Computed values

Q: What does HISS give for a Ga dangling bond back-bonded to three N atoms near the interface of SiO$_{2}$ on the polar faces of GaN (0.7 Å into the GaN from interface 1, the Ga face, (0001), of GaN against SiO2, total charge 0, reaction: among the atoms of Ga-H + HF, a step that breaks Ga-H and F-H and forms Ga-F, Ga-H and H-H) (remark: one path at one site in one model; an end point may not be fully relaxed; the path dips below its start; not checked against measurements)?
A: The E$_{IS}$ − [E(neutral passivated site) + E(HF, gas)] is -0.58 eV.